[DFT-PBEsol] WN (tungsten mononitride) in P63mc, No. 186, (10-10) face, t_film = 5.0 Å: mean nearest-neighbour (NN) spacing = 1.913 Å, slab thickness d between the centres of the outermost atoms = 3.446 Å, shortest interatomic distance = 1.913 Å
[DFT-PBEsol] InAlO3 (010) in Cc, No. 9, t_film = 6.1 Å: mean nearest-neighbour (NN) spacing = 1.793 Å, slab thickness d between the centres of the outermost atoms = 5.298 Å, shortest interatomic distance = 1.705 Å
[DFT-PBEsol] InAl2As3 (100) in I-4m2, No. 119, t_film = 4.1 Å: mean nearest-neighbour (NN) spacing = 2.438 Å, slab thickness d between the centres of the outermost atoms = 3.074 Å, shortest interatomic distance = 2.392 Å
[r2SCAN+D3(BJ)] 1T-TaS2 in P-3m1, sheet, 5 layers: mean nearest-neighbour (NN) spacing = 2.464 Å, vertical height h between the lowest and highest atoms = 26.80 Å, average interlayer spacing = 5.942 Å
[DFT-PBEsol] ordered In0.5Ga0.5P (110) in Pmn21, No. 31, t_film = 3.6 Å: mean nearest-neighbour (NN) spacing = 2.316 Å, slab thickness d between the centres of the outermost atoms = 3.334 Å, shortest interatomic distance = 2.200 Å
[DFT-PBEsol] hcp Rh in P63/mmc, (0001) surface, 10.8 Å film: mean nearest-neighbour (NN) spacing = 2.648 Å, slab thickness d between the centres of the outermost atoms = 8.602 Å, shortest interatomic distance = 2.643 Å
[DFT-PBE] LaIrSi-type BaPtAs (001), t_film = 10.2 Å: mean nearest-neighbour (NN) spacing = 2.713 Å, slab thickness d between the centres of the outermost atoms = 9.319 Å, shortest interatomic distance = 2.410 Å
[DFT-PBE] MoNiSi (110) in F-43m, No. 216, t_film = 9.9 Å: mean nearest-neighbour (NN) spacing = 2.379 Å, slab thickness d between the centres of the outermost atoms = 7.967 Å, shortest interatomic distance = 2.329 Å
[DFT-PBE] TiSi (titanium monosilicide) in Cmmm, No. 65, (010) face, t_film = 8.4 Å: mean nearest-neighbour (NN) spacing = 2.642 Å, slab thickness d between the centres of the outermost atoms = 6.279 Å, shortest interatomic distance = 2.641 Å
[rVV10] CdI2-type FeBr2 in P-3m1, sheet, 4 layers: mean nearest-neighbour (NN) spacing = 2.639 Å, vertical height h between the lowest and highest atoms = 21.60 Å, average interlayer spacing = 6.189 Å
[DFT-PBE] Pt3NiS4 (110) in Pmmm, No. 47, t_film = 9.0 Å: mean nearest-neighbour (NN) spacing = 2.236 Å, slab thickness d between the centres of the outermost atoms = 7.502 Å, shortest interatomic distance = 2.102 Å
[DFT-PBE] Zintl phase sodium thallide (001), t_film = 5.8 Å: mean nearest-neighbour (NN) spacing = 3.298 Å, slab thickness d between the centres of the outermost atoms = 4.150 Å, shortest interatomic distance = 3.237 Å